{"formula": "neutral 180° domain wall in monolayer GeSe of the SnS type", "case": "at +4% strain along the armchair axis with the other axis held, started between two rows, two walls per 6 cells", "xc": "r2SCAN+rVV10", "remark": "not checked against measurements; the wall may be at a saddle, and functionals differ widely", "domain wall energy (negative if stripe domains are favored) [meV/Å]": 164.33, "maximum polar displacement between domain walls normalized to the single-domain value": 1.02}
{"formula": "neutral 180° domain wall in SnS-type monolayer SnGeTe2 with Ge and Te on top and Sn and Te at the bottom", "case": "initial wall position on a row containing the top metal, 10-cell supercell holding two walls", "xc": "DFT (LDA)", "remark": "not checked against measurements; the wall may be at a saddle, and functionals differ widely", "domain wall energy (negative if stripe domains are favored) [meV/Å]": 19.44, "domain-wall width from the steepest row-to-row gradient [Å]": 10.6, "maximum polar displacement between domain walls normalized to the single-domain value": 0.91}